Computed values

DFT-PBE predicts that BaLuO2I in Cmcm has a theoretical direct band gap of 2.853 eV.
DFT (LDA) gives TaNbCr2Al2C2 in #156 a D_calc of 7.661 g cm⁻³, a mean nearest-neighbour (NN) spacing of 2.171 angstrom, a unit-cell edge length a of 2.957 angstrom, a c-axis lattice parameter of 13.05 angstrom and a mean bond length between the Ta site and its 3 nearest neighbours of 2.152 angstrom.
DFT-PBEsol gives Nb3AsP2 in #8 (Cm-type order, 42% pairs of dissimilar atoms) an E_form of -0.98 eV/atom.
DFT-PBEsol gives W2MoO9 in #65 (uniaxial ε_[010] = +2.4%, ε⊥ = 0) (remark: doubtful: the gap is so narrow that the bands may be inverted) a hole effective mass mh* harmonically averaged over directions of 1.866 m0.
DFT-HSE06 predicts that Mg2CaHgO4 in #160 has a theoretical VBM–CBM gap of 2.46 eV.
DFT (LDA) gives Ti2Pb3C3Sn2 in #160 (remark: doubtful) a net magnetic moment μ of 0.13 μ_B/atom.
rev-vdW-DF2 gives MoVP2I2 in #187 a unit-cell edge length a of 3.654 angstrom, a c-axis lattice parameter of 12.38 angstrom, a D_calc of 5.369 g cm⁻³, a mean nearest-neighbour (NN) spacing of 2.546 angstrom, a minimum first-shell coordination distance d_min of P of 2.236 angstrom and a d_max from P to its first coordination shell of 2.387 angstrom.
PET-OMat-S (machine-learned potential) predicts that L12-ordered Cu3Ag (remark: without LO-TO splitting) has a highest Γ-point phonon frequency of 215 1/cm.
PET-OMat-S (machine-learned potential) predicts that anatase-type ZrO2 in I41/amd has a K0 of 172 GPa. Experiment gives ZrO2 (phase not stated) a bulk modulus of 212 GPa.
PBE+D3 gives cassiterite (SnO2) (+1% uniaxial strain parallel to [100]) a CBM effective mass of 0.17 m0. Experiment gives unstrained SnO2 (P42/mnm) an electron mass of 0.3 m_e (density-of-states).
DFT-PBE gives In2GaAlO6 in #187 (+3% uniaxial strain parallel to [0001]) a theoretical direct band gap of 1.866 eV.
DFT-PBEsol predicts that Ti4CN3 in #221 (+1% uniaxial strain parallel to [110]) has a theoretical VBM–CBM gap of 0.00 eV.
PBE+D3(BJ) gives Al4Se3S in P3m1 (+2.4% biaxial strain in the (0001) plane, other dimensions held) a hole effective mass mh* harmonically averaged over directions of 0.467 m0, an E(ε) − E(0) of 9.232 meV/atom and a half-trace of the in-plane stress tensor (compression negative) of 2.669 GPa.
DFT-PBE gives CdZnAl4O8 in #216 a K0 of 180 GPa.
DFT (LDA) predicts that PrOCl in #129 ((001)-plane biaxial strain: +3%) has a net magnetic moment μ of 0.67 μ_B/atom.
PET-OMat-S (machine-learned potential) gives Cd5S3SeTe in #160 an E_form of -0.58 eV/atom.